Simulation summary

Formula & Space group & System & Theory & Remark & Result & observed \\
\hline
FeCoGeSi & P2$_{1}$, no. 4 & (001) biaxial strain, ε$_{∥}$ = +1.5%, ε$_{⊥}$ = 0 & DFT (PBE) & doubtful & near-Fermi-level density of states (DOS, window half-width ≈ 0.2 eV) 0.352 states/eV per atom; spin polarization near the Fermi level -46.57 % & - \\
antifluorite Mg2Sn & Fm-3m & - & DFT-LDA & doubtful & near-Fermi-level density of states (DOS, window half-width ≈ 0.2 eV) 0.084 states/eV per atom & - \\
Sr$_{2}$MnFeO$_{6}$ & P4/mmm, no. 123 & (100) biaxial strain, ε$_{∥}$ = +1.6%, ε$_{⊥}$ = 0 & PW91 & - & near-Fermi-level density of states (DOS, window half-width ≈ 0.2 eV) 0.224 states/eV per atom; spin polarization near the Fermi level 38.31 %; highest spin magnetic moment among all atomic sites 3.118 μ_B; ΔE vs. the undeformed cell 6.782 meV atom⁻¹; average in-plane stress (σ$_{xx}$ + σ$_{yy}$)/2 (tensile > 0) 5.542 GPa & - \\
GdCr$_{2}$Ge$_{2}$ & I4/mmm, no. 139 & - & r2SCAN meta-GGA & - & near-Fermi-level density of states (DOS, window half-width ≈ 0.2 eV) 0.478 states/eV per atom; highest spin magnetic moment among all atomic sites 6.770 μ_B & - \\
Ca2P & R-3m & - & LAK & - & near-Fermi-level density of states (DOS, window half-width ≈ 0.2 eV) 0.455 states/eV per atom; average Fermi velocity 3.814 10⁵ m/s & - \\
B4N3As & Pmm2 & on the lattice of B4N3P & DFT (PBE) & - & near-Fermi-level density of states (DOS, window half-width ≈ 0.2 eV) 0.034 states/eV per atom & - \\
CrWN2 & P-3m1 & -2% uniaxial strain along [0001] & revTPSS & doubtful & near-Fermi-level density of states (DOS, window half-width ≈ 0.2 eV) 0.639 states/eV per atom; average Fermi velocity 4.475 10⁵ m/s & - \\
dilithium peroxide (LiO) & P4$_{2}$/mmc, no. 131 & - & DFT-LDA & - & near-Fermi-level density of states (DOS, window half-width ≈ 0.2 eV) 0.362 states/eV per atom; average Fermi velocity 4.693 10⁵ m/s & - \\
WHfO$_{4}$ & Cmmm, no. 65 & - & TPSS & - & near-Fermi-level density of states (DOS, window half-width ≈ 0.2 eV) 0.751 states/eV per atom & - \\
V2H & C2/m & -3% biaxial strain in the (001) plane & DFT (PBE) & - & near-Fermi-level density of states (DOS, window half-width ≈ 0.2 eV) 0.711 states/eV per atom; average Fermi velocity 3.598 10⁵ m/s; ΔE vs. the undeformed cell 15.88 meV atom⁻¹; average in-plane stress (σ$_{xx}$ + σ$_{yy}$)/2 (tensile > 0) -8.909 GPa & - \\
Y$_{2}$Co$_{2}$O$_{3}$S$_{3}$ & P$\bar{4}$m2, no. 115 & - & DFT (PBEsol) & - & near-Fermi-level density of states (DOS, window half-width ≈ 0.2 eV) 0.637 states/eV per atom; spin polarization near the Fermi level -34.00 %; highest spin magnetic moment among all atomic sites 0.502 μ_B & - \\
Bi2Mn2O3Se2 & I4/mmm & +2% uniaxial strain along [100] & DFT-LDA & not the ground state & near-Fermi-level density of states (DOS, window half-width ≈ 0.2 eV) 0.418 states/eV per atom; spin polarization near the Fermi level -4.73 %; highest spin magnetic moment among all atomic sites 3.677 μ_B & - \\
ZrWS$_{4}$ & P2/m, no. 10 & - & DFT-LDA & - & near-Fermi-level density of states (DOS, window half-width ≈ 0.2 eV) 0.534 states/eV per atom & - \\
cubic SrRuO3 & Pm-3m & - & DFT (PBEsol) & doubtful & near-Fermi-level density of states (DOS, window half-width ≈ 0.2 eV) 0.605 states/eV per atom; highest spin magnetic moment among all atomic sites 0.716 μ_B & SrRuO3 (perovskite, Pnma): ordered moment 1.4 μB (for Ru, neutron diffraction) \\
MoPd$_{2}$NiGe$_{2}$ & P$\bar{4}$m2, no. 115 & - & SCAN & - & near-Fermi-level density of states (DOS, window half-width ≈ 0.2 eV) 1.001 states/eV per atom & - \\
delta-niobium dihydride & - & - & DFT (PBE) & - & near-Fermi-level density of states (DOS, window half-width ≈ 0.2 eV) 0.338 states/eV per atom; average Fermi velocity 5.322 10⁵ m/s & - \\